First-principles data

We ran rSCAN on Pt3Cd (space group Pm-3m) (remark: doubtful) and found that its mean Fermi velocity is 4.227 10⁵ m/s.
We ran AM05 on PdAuSn (space group I4mm) (same cell size and shape as AgAuSn) (remark: doubtful) and found that its mean Fermi velocity is 9.029 10⁵ m/s.
When Al3Sn (space group Pm-3m) is calculated with r2SCAN+D3(BJ) (remark: doubtful), the mean Fermi velocity is 11.14 10⁵ m/s.
When CaLuGaSi (space group Amm2) (same cell size and shape as CaLaGaSi) is calculated with SCAN (remark: doubtful), the mean Fermi velocity is 3.055 10⁵ m/s.